* C4H16N10O6Se (space group P-1, No. 2): r2SCAN+rVV10 nitrogen 2p occupation number per atom 3.7, centroid of the occupied N 2p PDOS (E_VBM = 0) -5.94 eV, selenium 4p occupation number per atom 1.4, centroid of the occupied Se 4p PDOS (E_VBM = 0) -6.78 eV
* RbPbCuCl5 (rubidium lead copper chloride) (space group C2/c, No. 15): r2SCAN+U+rVV10 rubidium 4p occupation number per atom 6.0, centroid of the occupied Rb 4p PDOS (E_VBM = 0) -9.20 eV, lead 6s occupation number per atom 1.9, centroid of the occupied Pb 6s PDOS (E_VBM = 0) -6.03 eV, lead 6p occupation number per atom 1.3, copper 3d occupation number per atom 9.3
* Pd12Au3Al (space group P4/mmm): r²SCAN palladium 4d occupation number per atom 9.3, occupied Pd 4d band center relative to the Fermi level -2.43 eV, gold 5d occupation number per atom 9.7, occupied Au 5d band center relative to the Fermi level -4.03 eV, aluminum 3p occupation number per atom 1.9, occupied Al 3p band center relative to the Fermi level -3.93 eV
* intermetallic CrMnIr6 (space group P4/mmm, No. 123): r²SCAN chromium 3d occupation number per atom 5.0, occupied Cr 3d band center relative to the Fermi level -2.55 eV, manganese 3d occupation number per atom 5.6, occupied Mn 3d band center relative to the Fermi level -3.04 eV, iridium 5d occupation number per atom 7.9, occupied Ir 5d band center relative to the Fermi level -3.69 eV
* TmFe4Ge2 (thulium iron germanide) (space group Pnnm, No. 58): r²SCAN germanium 4p occupation number per atom 3.3, occupied Ge 4p band center relative to the Fermi level -3.57 eV
* intermetallic RhIr2Cu (space group C2/m, No. 12): r²SCAN rhodium 4d occupation number per atom 8.2, occupied Rh 4d band center relative to the Fermi level -3.01 eV, iridium 5d occupation number per atom 7.9, occupied Ir 5d band center relative to the Fermi level -3.58 eV, copper 3d occupation number per atom 9.7, occupied Cu 3d band center relative to the Fermi level -2.81 eV
* C11H15ClN4O2 (space group P-1, No. 2): r2SCAN+rVV10 carbon 2p occupation number per atom 2.8, centroid of the occupied C 2p PDOS (E_VBM = 0) -4.79 eV, hydrogen 1s occupation number per atom 0.7, centroid of the occupied H 1s PDOS (E_VBM = 0) -4.68 eV, oxygen 2p occupation number per atom 4.4, centroid of the occupied O 2p PDOS (E_VBM = 0) -3.44 eV
* intermetallic Sc6PtAl3 (space group P21/m, No. 11): r²SCAN scandium 3d occupation number per atom 1.9, occupied Sc 3d band center relative to the Fermi level -1.66 eV, platinum 5d occupation number per atom 8.9, occupied Pt 5d band center relative to the Fermi level -3.92 eV, aluminum 3p occupation number per atom 2.6, occupied Al 3p band center relative to the Fermi level -2.32 eV
* NaTlHfF6 (sodium thallium hafnium fluoride) (space group P-31c, No. 163): r²SCAN thallium 6s occupation number per atom 1.9, centroid of the occupied Tl 6s PDOS (E_VBM = 0) -1.25 eV, thallium 6p occupation number per atom 0.3, centroid of the occupied Tl 6p PDOS (E_VBM = 0) -2.99 eV, hafnium 5d occupation number per atom 1.5, centroid of the occupied Hf 5d PDOS (E_VBM = 0) -3.64 eV
* Au2 Se4 Si1 Sr1 (space group I222, No. 23): r2SCAN+rVV10 gold 5d occupation number per atom 9.7, centroid of the occupied Au 5d PDOS (E_VBM = 0) -3.63 eV, silicon 3p occupation number per atom 2.3, selenium 4p occupation number per atom 4.7, centroid of the occupied Se 4p PDOS (E_VBM = 0) -3.52 eV
* intermetallic HfGa4Al (space group P21/m, No. 11): r²SCAN hafnium 5d occupation number per atom 3.4, occupied Hf 5d band center relative to the Fermi level -2.52 eV, gallium 4s occupation number per atom 1.1, occupied Ga 4s band center relative to the Fermi level -6.23 eV, gallium 4p occupation number per atom 2.0, occupied Ga 4p band center relative to the Fermi level -4.13 eV
* intermetallic La2Ni4Ga3 (space group Cmce, No. 64): r²SCAN lanthanum 5d occupation number per atom 2.4, occupied La 5d band center relative to the Fermi level -2.81 eV, lanthanum 4f occupation number per atom 0.2, occupied La 4f band center relative to the Fermi level -1.81 eV, nickel 3d occupation number per atom 8.9, occupied Ni 3d band center relative to the Fermi level -2.00 eV